DFT results

Within GGA-PBEsol, a Sn-on-Zr substitution (next to 3 S and 3 Se) in a sheet of S3Se3TiZr2 (1 in 6) is found to have a vacuum work function of 5.68 eV. Na2MgSnSe4 [I-4] was studied in r²SCAN, where its wavenumber of the lowest-lying optical phonon at the Brillouin zone centre (negative if imaginary) equals 55.89 cm^-1.